Simulation summary

TPSS run on Cd2Hg2SSeTe2 (space group Cmm2) (remark: doubtful: it includes the strain energy of another functional's geometry) finished: enthalpy of mixing ΔH_mix from the P-42m end members Cd4SSeTe2 and Hg4SSeTe2 = 4.126 meV atom⁻¹